- Nb2N3 (Pnma): r2SCAN ρ_calc 7.57 g/cm3, signed distance to the hull of all other phases (positive above) 13 meV per atom, cohesive energy 6.57 eV/atom, Fermi-level density of states 0.24 per eV per atom
- Al2Te2Se (Cc): HSE06 theoretical energy band gap 2.87 eV
- CaSnF4 (P4/mmm): r²SCAN's bands fitted to HSE06's (with spin-orbit coupling) HSE06+SOC band gap of the bands used 4.49 eV
- Sr3Cu2Si3 (Cmcm): r²SCAN with the coupling to phonons Sommerfeld coefficient γ (r2SCAN, SOC-corrected where applicable) 13.83 mJ/(mol K²)
- perovskite NdScO3: r2SCAN ρ_calc 6.07 g/cm3, signed distance to the hull of all other phases (positive above) -47 meV per atom; vs measured: density = 6.122 g/cm³ (perovskite, from unit-cell volume)
- Cs3Er5P6S24 (Cc): HSEsol ΔH_f -1.23 eV/atom
- Na5UO5 (C2/m): r2SCAN volume per atom 14.2 Å³ per atom
- ZnAl5 (P-3m1): r2SCAN spectral width of the hyperbolic region 0.00 eV, CIELAB chroma C*_ab 1, CIELAB lightness 96, color coordinate a* -1, color coordinate b* 0.0, lowest plasma energy E_p over electric-field directions 9.75 eV